{"formula": "Cl on O's site in amorphous In-Zn oxide (In:Zn = 1:1)", "case": "at an O site originally bonded to In at 2.10 Å, In at 2.14 Å, In at 2.17 Å, In at 2.18 Å", "xc": "HSE06", "remark": "a learned potential made the glass; not checked against measurements; one site in one model", "Fermi level, counted upwards from the conduction band minimum, at which the ion takes two electrons and parts into a neutral O vacancy and a distant ion (charge +1) [eV]": 0.51}